Computed values

We ran r²SCAN on orthorhombic Cd2 O5 Sr3 [Immm] (at the lattice parameters of Sr₃Cu₂O₅) and found that its mean nearest-neighbour distance is 2.118 angstrom and its ⟨d_NN⟩ (Cd site, 4-fold coordination) is 2.025 angstrom.